{"formula": "Zn3Pb2SiCl18", "case": "sheet", "xc": "DFT (PBEsol)", "remark": "doubtful: the cell and its end members may not have kept one structure", "mixing energy relative to isostructural ZnPbCl6 and ZnSiCl6 sheets [meV per atom]": 0.107}